Calculated properties

formula & space group & case & theory & density of states within about 0.2 eV of the Fermi level [states/eV per atom] \\
\hline
MgGa6Al & P4/mmm & at 10 GPa & r²SCAN+rVV10 & 0.322 \\
MgSc$_2$SnO & P4/mmm & - & vdW-DF-C09 & 0.636 \\